{"compound": "(01-12) face of α-AlF₃ after addition of one AlF₃ formula unit", "system": "reaction AlCl3* → AlCl3(g) at the added Al atom (originally bonded to 5 F), simulation cell with a 1.92 nm² cross-section parallel to the surface", "method": "r²SCAN+rVV10", "remark": "not checked against measurements; a state may be metastable", "E_des(etch product) [eV]": 2.88}
{"compound": "F-terminated α-Al₂O₃(0001) (15.3 F/nm²)", "system": "reaction Al(en)* + 3 F* → Al vacancy + AlF3(en)(g) (en = ethylenediamine) at a top Al atom (originally bonded to 3 O and 3 F), simulation cell with a 1.37 nm² cross-section parallel to the surface", "method": "r²SCAN+rVV10", "remark": "not checked against measurements", "E_des(etch product) [eV]": 3.28}